Q: What does r2SCAN+D3(BJ) give for a Br atom occupying a Cl lattice site (Br_Cl) (site 1 of 2) in Rb₂ReFCl₅ (I4mm, #107) (1 out of 20)?
A: The M_tot per cell is 12 μ_B and the maximum site-projected spin moment is 1.611 μ_B.

Q: What does optB88-vdW give for a Mo atom occupying a vanadium lattice site (Mo_V) in VRu₂Si (P4/mmm, #123) (1 out of 8)?
A: The M_tot per cell is 5.236 μ_B and the maximum site-projected spin moment is 0.885 μ_B.

Task: estimate the DFT-PBEsol result for a F atom occupying an O lattice site (F_O) in LiNbO3-type NiTiO₃ (1 out of 24) (remark: not the ground state).
Answer: M_tot per cell 15 μ_B and maximum site-projected spin moment 1.487 μ_B

Task: estimate the DFT-HSE06 result for a Mn atom occupying a Fe lattice site (Mn_Fe) in Fr₃FeF₆ (Fm3̄m, #225) (1 out of 4).
Answer: M_tot per cell 19 μ_B and maximum site-projected spin moment 4.354 μ_B

Task: estimate the DFT-HSE06 result for an As atom occupying a S lattice site (As_S) in ordered ZnS₀.₂₅Se₀.₅Te₀.₂₅ (R3m, #160) (1 out of 4) (remark: doubtful).
Answer: M_tot per cell 0.000 μ_B and maximum site-projected spin moment 0.000 μ_B

Task: estimate the DFT-r2SCAN result for a Se atom occupying a F lattice site (Se_F) (site 1 of 3) in cryolite-type Na₃ScF₆ (1 out of 24).
Answer: M_tot per cell 1 μ_B and maximum site-projected spin moment 0.632 μ_B

Task: estimate the rVV10 result for a Fe atom occupying a Zn lattice site (Fe_Zn) (site 3 of 4) in MgZn₂O₃ (Amm2, #38) (1 out of 8).
Answer: M_tot per cell 4.088 μ_B and maximum site-projected spin moment 3.364 μ_B

Q: What does r2SCAN+D3(BJ)-ATM give for a neutral Au vacancy in Rb4AuICl2 (P2/m) (32-atom cell)?
A: The M_tot per cell is 1 μ_B and the maximum site-projected spin moment is 0.017 μ_B.